With DFT (r2SCAN), we obtain for Mo diffusing along the (11-23)[1-100] STGB of hcp Ru (remark: this method missed its lab check) an energy of substitutional Mo relative to the lowest-energy Mo configuration there of 0.00 eV, a ΔE(Mo_Ru–V_Ru) vs. the lowest-energy Mo configuration there of 1.64 eV and an energy difference between the Mo interstitial or interstitialcy and the most stable state of Mo there of 1.67 eV.